Simulation summary

[r²SCAN-D4/SMD//B3LYP-D4 with no outer waters and a literature proton hydration energy] the aqueous equilibrium [Ti(OH)4(H2O)2] + C2F3O2⁻ + H⁺ ⇌ [TiO(C2F3O2)(OH)(H2O)3] + H2O, ligand, in any protonation state: trifluoroacetate (remark: not checked against measurements, and ωB97M-V/SMD's mean absolute error on binding constants is 8.1 log units): logarithm of the equilibrium constant (log_10 K) at 25 °C = 3.9
[r²SCAN-D4/SMD//B3LYP-D4 with no outer waters] the aqueous equilibrium [RuF(OH)3(H2O)2] + HF ⇌ [RuF2(OH)2(H2O)2] + H2O (remark: not checked against measurements, and ωB97M-V/SMD's mean absolute error on binding constants is 8.1 log units): logarithm of the equilibrium constant (log_10 K) at 25 °C = 4.7
[PBE0-D3(BJ)/SMD//B3LYP-D4 with no outer waters] ligand-exchange equilibrium [MoF3(OH)(H2O)2] + HF ⇌ [MoF4(H2O)2] + H2O in water (remark: not checked against measurements, and ωB97M-V/SMD's mean absolute error on binding constants is 8.1 log units; a structure keeps a stray imaginary mode): logarithm of the equilibrium constant (log_10 K) at 25 °C = 3.7
[ωB97M-V/SMD//B3LYP-D4 with 12 explicit outer waters] aqueous ligand substitution [ZrCl2(OH)2(H2O)2] + H⁺ + Cl⁻ → [ZrCl3(OH)(H2O)2] + H2O (remark: not checked against measurements, and ωB97M-V/SMD's mean absolute error on binding constants is 1.8 log units): logarithm of the equilibrium constant (log_10 K) at 25 °C = -0.3, standard Gibbs free energy change for the reaction at 25 °C = 1.9 kJ/mol
[r²SCAN-D4/SMD//B3LYP-D4 with no outer waters] complexation of aqueous TaO(OH)3(H2O)2 by C7H5NO4 to form Ta(C7H3NO4)(OH)3(H2O) plus 2 H2O, ligand, in any protonation state: dipicolinate (remark: not checked against measurements, and ωB97M-V/SMD's mean absolute error on binding constants is 8.1 log units): logarithm of the equilibrium constant (log_10 K) at 25 °C = 15.2
[ωB97M-V/C-PCM//B3LYP-D4 with no outer waters and a literature proton hydration energy] the aqueous equilibrium [WO(OH)3(H2O)2] + Cl⁻ + H⁺ ⇌ [WOCl(OH)2(H2O)2] + H2O (remark: not checked against measurements, and ωB97M-V/SMD's mean absolute error on binding constants is 8.1 log units): logarithm of the equilibrium constant (log_10 K) at 25 °C = 5.4
[ωB97M-V/SMD//B3LYP-D4 with no outer waters] ligand-exchange equilibrium [Sb(OH)3] + C6H6O2 ⇌ [Sb(C6H4O2)(OH)(H2O)] + H2O in water, ligand, in any protonation state: catecholate (remark: not checked against measurements, and ωB97M-V/SMD's mean absolute error on binding constants is 8.1 log units): logarithm of the equilibrium constant (log_10 K) at 25 °C = 1.2, standard Gibbs free energy change for the reaction at 25 °C = -6.8 kJ/mol
[LC-ωPBE-D3(BJ)/SMD//B3LYP-D4 with no outer waters] ligand-exchange equilibrium [MoO2F2(H2O)2] + HF ⇌ [MoOF3(OH)(H2O)] + H2O in water (remark: not checked against measurements, and ωB97M-V/SMD's mean absolute error on binding constants is 8.1 log units): logarithm of the equilibrium constant (log_10 K) at 25 °C = -2.4
[LC-ωPBE-D3(BJ)/SMD//B3LYP-D4 with no outer waters] ligand-exchange equilibrium [Hf(OH)4(H2O)2] + C2H2O4 ⇌ [Hf(C2O4)(OH)2(H2O)3] + H2O in water, ligand, in any protonation state: oxalate (remark: not checked against measurements, and ωB97M-V/SMD's mean absolute error on binding constants is 8.1 log units): logarithm of the equilibrium constant (log_10 K) at 25 °C = 15.2
[LC-ωPBE-D3(BJ)/SMD//B3LYP-D4 with no outer waters] reaction of [Hf(OH)2(H2O)6]²⁺ with H2O2 in water to give [Hf(HO2)(OH)(H2O)5]²⁺ and 2 H2O, ligand, in any protonation state: peroxide (remark: not checked against measurements, and ωB97M-V/SMD's mean absolute error on binding constants is 8.1 log units): logarithm of the equilibrium constant (log_10 K) at 25 °C = 4.4
[PBE0-D3(BJ)/SMD//B3LYP-D4 with 12 explicit outer waters] solution-phase exchange [TaF(OH)5]⁻ + HF ⇄ [TaF2(OH)4]⁻ + H2O (solvent: water) (remark: not checked against measurements, and ωB97M-V/SMD's mean absolute error on binding constants is 1.8 log units): logarithm of the equilibrium constant (log_10 K) at 25 °C = 6.6
[r²SCAN-D4/SMD//B3LYP-D4 with 12 explicit outer waters] [SiO2(OH)2]²⁻(aq) + C2H2O4(aq) ⇌ [Si(C2O4)(OH)4]²⁻(aq), ligand, in any protonation state: oxalate (remark: not checked against measurements, and ωB97M-V/SMD's mean absolute error on binding constants is 1.8 log units): logarithm of the equilibrium constant (log_10 K) at 25 °C = 5.0
[DLPNO-CCSD(T)/CBS//B3LYP-D4 plus ωB97M-V/SMD solvation with no outer waters] complexation of aqueous Ti(OH)4(H2O)2 by C6H6O3 to form Ti(C6H5O3)(OH)3(H2O) plus 2 H2O, ligand, in any protonation state: maltolate (remark: not checked against measurements, and ωB97M-V/SMD's mean absolute error on binding constants is 8.1 log units): logarithm of the equilibrium constant (log_10 K) at 25 °C = 10.9
[PBE0-D3(BJ)/SMD//B3LYP-D4 with 12 explicit outer waters] solution-phase exchange [Ge(OH)5]⁻ + HF ⇄ [GeF(OH)4]⁻ + H2O (solvent: water) (remark: not checked against measurements, and ωB97M-V/SMD's mean absolute error on binding constants is 1.8 log units): logarithm of the equilibrium constant (log_10 K) at 25 °C = 5.1
[PBE0-D3(BJ)/SMD//B3LYP-D4 with 12 explicit outer waters] the aqueous equilibrium [MoOF2(OH)2]⁻ + HF ⇌ [MoOF3(OH)(H2O)]⁻ (remark: not checked against measurements, and ωB97M-V/SMD's mean absolute error on binding constants is 1.8 log units): logarithm of the equilibrium constant (log_10 K) at 25 °C = 1.7
[ωB97M-V/SMD//B3LYP-D4 with 12 explicit outer waters plus a DLPNO-CCSD(T) correction found without them] ligand-exchange equilibrium [Ti(OH)4(H2O)2] + H3PO4 ⇌ [TiO(HPO4)(H2O)4] + H2O in water, ligand, in any protonation state: phosphate (remark: not checked against measurements, and ωB97M-V/SMD's mean absolute error on binding constants is 1.8 log units): logarithm of the equilibrium constant (log_10 K) at 25 °C = 15.1
[ωB97M-V/SMD//B3LYP-D4 with no outer waters] complexation of aqueous Hf(OH)4(H2O)2 by C10H16N2O8 to form Hf(C10H12N2O8)(H2O)2 plus 4 H2O, ligand, in any protonation state: ethylenediaminetetraacetate (remark: not checked against measurements, and ωB97M-V/SMD's mean absolute error on binding constants is 8.1 log units): logarithm of the equilibrium constant (log_10 K) at 25 °C = 36.5, standard Gibbs free energy change for the reaction at 25 °C = -208.3 kJ/mol
[ωB97M-V/SMD//B3LYP-D4 with no outer waters and a literature proton hydration energy] aqueous ligand substitution [SnCl2(OH)2(H2O)2] + H⁺ + Cl⁻ → [SnCl3(OH)(H2O)2] + H2O (remark: not checked against measurements, and ωB97M-V/SMD's mean absolute error on binding constants is 8.1 log units): logarithm of the equilibrium constant (log_10 K) at 25 °C = 8.0, standard Gibbs free energy change for the reaction at 25 °C = -45.6 kJ/mol
[ωB97M-V/C-PCM//B3LYP-D4 with no outer waters] aqueous equilibrium [AsO2(OH)2]⁻ + C2H2O4 ⇌ [As(C2O4)(OH)4]⁻, ligand, in any protonation state: oxalate (remark: not checked against measurements, and ωB97M-V/SMD's mean absolute error on binding constants is 8.1 log units): logarithm of the equilibrium constant (log_10 K) at 25 °C = 9.4
[ωB97M-V/SMD//B3LYP-D4 with no outer waters] the aqueous equilibrium [TaO(OH)3(H2O)2] + C4H7NO4 ⇌ [Ta(C4H5NO4)(OH)3] + 3 H2O, ligand, in any protonation state: iminodiacetate (remark: not checked against measurements, and ωB97M-V/SMD's mean absolute error on binding constants is 8.1 log units): logarithm of the equilibrium constant (log_10 K) at 25 °C = 14.1, standard Gibbs free energy change for the reaction at 25 °C = -80.5 kJ/mol
[ωB97M-V/SMD//B3LYP-D4 with no outer waters] ligand-exchange equilibrium [Sn(OH)4(H2O)2] + H4SiO4 ⇌ [Sn(H3SiO4)(OH)3(H2O)2] + H2O in water, ligand, in any protonation state: silicate (remark: not checked against measurements, and ωB97M-V/SMD's mean absolute error on binding constants is 8.1 log units): logarithm of the equilibrium constant (log_10 K) at 25 °C = 1.7, standard Gibbs free energy change for the reaction at 25 °C = -9.7 kJ/mol
[PBE0-D3(BJ)/SMD//B3LYP-D4 with 12 explicit outer waters] ligand-exchange equilibrium [MoO2(OH)2(H2O)] + C2H5NO2 ⇌ [MoO2(C2H4NO2)(OH)(H2O)] + H2O in water, ligand, in any protonation state: glycinate (remark: not checked against measurements, and ωB97M-V/SMD's mean absolute error on binding constants is 1.8 log units): logarithm of the equilibrium constant (log_10 K) at 25 °C = -0.3
[PBE0-D3(BJ)/SMD//B3LYP-D4 with 12 explicit outer waters] solution-phase exchange [CrO2(O2)(OH)]⁻ + H2O2 ⇄ [CrO(O2)2(OH)]⁻ + H2O (solvent: water), ligand, in any protonation state: peroxide (remark: not checked against measurements, and ωB97M-V/SMD's mean absolute error on binding constants is 1.8 log units): logarithm of the equilibrium constant (log_10 K) at 25 °C = 5.6
[ωB97M-V/SMD//B3LYP-D4 with no outer waters] addition of neutral HF to [WF5(OH)] yielding [WF6(H2O)] in aqueous medium (remark: not checked against measurements, and ωB97M-V/SMD's mean absolute error on binding constants is 8.1 log units): logarithm of the equilibrium constant (log_10 K) at 25 °C = -4.1, standard Gibbs free energy change for the reaction at 25 °C = 23.6 kJ/mol